DFT results

amorphous InGaZnO4 (cooled at 270 K/ps), O atom (bonded to 1 In, 1 Ga and 1 Zn; 3.82 Å from the defect) at interstitial H (charge +1; as a hydroxyl; nearest metals Zn at 2.4 Å, In at 2.6 Å, Ga at 2.6 Å, In at 2.8 Å and In at 2.9 Å); DFT-r2SCAN (remark: not checked against measurements; a learned potential made the glass; without the cell's charged background, about 0.2 eV higher per unit of positive charge; with the core hole its sign may differ); initial-state oxygen 1s core-electron binding energy minus its mean value in the film without defects: -0.79 eV; O 1s BE shift (initial state only, same atom, defective minus pristine): -0.01 eV